HSE predicts that interstitial-type H defect near the boundary of non-crystalline Al₂O₃ on non-crystalline Si₃N₄ (z = 2.4 Å into a-Si₃N₄ (z = 0 at interface 2), nearest bonded atoms 1 N at q = +1 and 1 Si at q = -1, εF = ε_VBM of a-Si₃N₄, μ set by molecular H₂) (remark: one site in one model; not converged with the cell's size; not checked against measurements) has a formation energy (charge 0) of 1.24 eV and a formation energy (charge -1) of 1.80 eV.
r²SCAN gives a near-interface O interstitial at Al₂O₃ on Al₀.₂₅Ga₀.₇₅N(0001) (3.8 Å into the amorphous Al2O3 from interface 1, the Ga face, (0001), of Al0.25Ga0.75N against Al2O3, bonded to 2 Al + 1 O at charge 0, bonded to 3 Al at charge -2, Fermi level at the VBM of Al0.25Ga0.75N, against O2 molecules) (remark: one site in one model; not checked against measurements) a formation energy (charge 0) of 0.41 eV, a formation energy (charge -1) of 1.32 eV and a formation energy (charge -2) of 2.28 eV.
optB88-vdW//rev-vdW-DF2 predicts that CH3O adsorbed on Mo(110) precovered with 1.7 C6H6 per nm² (1.75 nm² cell) (remark: the same calculation in rev-vdW-DF2 missed its lab check on clean surfaces) has a formation energy (against CH4(g), H2O(g) and H2(g)) of -0.51 eV.
rev-vdW-DF2 gives Ti(CH3CH(CH3)O)3 adsorbed on Si/Ti-terminated C54-TiSi2(131) (axes a < b < c) (remark: this method missed its lab check) a formation energy (against Ti(s), CH4(g), H2O(g) and H2(g)) of -1.08 eV.
optB88-vdW//rev-vdW-DF2 predicts that RhCl(CO) adsorbed on Si-terminated MnP-type RhSi(011) (axes b < a < c) precovered with 3.8 Cl per nm² (1.58 nm² cell) (remark: the same calculation in rev-vdW-DF2 missed its lab check on clean surfaces) has a formation energy (against Rh(s), CH4(g), H2O(g), HCl(g) and H2(g)) of 0.12 eV.
HISS predicts that oxygen vacancy near the interface of germanium (001) with Al₂O₃ (0.6 Å into the amorphous Al2O3 from interface 2, the lower (001) face of Ge against Al2O3, at a site bonded to 1 Al + 2 Ge, Fermi level at the VBM of Ge, against O2 molecules) (remark: one site in one model; not checked against measurements) has a formation energy (charge 0) of 3.88 eV and a formation energy (charge -1) of 5.72 eV.
HSE gives In substituting for Hf near the a-HfO₂/a-InGaZnO₄ interface (depth 5.7 Å in a-HfO₂ from interface 1, CN(O) = 7, EF at the a-InGaZnO₄ VBM, chemical potentials from tetragonal In and hcp Hf) (remark: one site in one model; not converged with the cell's size; a hybrid's energy for a metal is a doubtful reference; not checked against measurements) a formation energy (charge +1) of 5.47 eV.
HSE06 (relaxed in HSE06) predicts that amorphous indium gallium zinc oxide (In:Ga:Zn = 2:1:2 in atomic ratio) with interstitial oxygen (site hosting a peroxide anion at net defect charge 0, cation–O distances 1.88 Å (Ga) and 2.24 Å (In) for one atom, 2.19 and 2.24 Å (both In) for the other, electron chemical potential at the CBM, ½O₂ reference state) (remark: a learned potential made the glass; not checked against measurements, and a related check on crystals missed; one site in one model; includes a lasting rearrangement of the glass; a lower form of another sort isn't counted) has a formation energy (charge -1) of 0.60 eV.
DD-PBE0 predicts that one H atom captured in an O vacancy in a-InSiZnO_x (In:Si:Zn = 3:1:2) (averaged over sites, Fermi level at EC, chemical potentials from ½O₂ and ½H₂) (remark: a learned potential made the glass; not checked against measurements; some of its traps are shallow in r2SCAN, and may ionise in a larger cell; at some sites another trap is over 1 eV lower) has a formation energy (charge -1) of 3.82 eV.
r²SCAN gives (O₂)_i in amorphous In–Ga–Zn–O (In:Ga:Zn = 2:1:1) (adjacent to a void, where the 0 charge state is a spin-triplet O₂ molecule with one O coordinated to In at 2.56 Å and the other to no cation, EF at the conduction band edge, with respect to gaseous O₂) (remark: a learned potential made the glass; not checked against measurements, and a related check on crystals missed; without dispersion; one site in one model) a formation energy (charge 0) of 0.51 eV, a formation energy (charge -1) of -0.01 eV and a formation energy (charge -2) of -0.36 eV.
r2SCAN+rVV10//rev-vdW-DF2 gives cyclo[CH(SiI)CHCHCHCH] adsorbed on Si/Ti-terminated Ti5Si3(0001) (remark: the same calculation in rev-vdW-DF2 missed its lab check; run without spin, with rev-vdW-DF2's change with spin added; the program warned about an electronic state; some starts fell apart, so it may be short-lived) a formation energy (against HI(g), SiH4(g), CH4(g) and H2(g)) of 3.31 eV.
RPBE//rev-vdW-DF2 predicts that Al(CH3)Cp adsorbed on Al-terminated Ni2Al3(10-11) (remark: the same calculation in rev-vdW-DF2 missed its lab check) has a formation energy (against Al(s), CH4(g) and H2(g)) of 6.99 eV.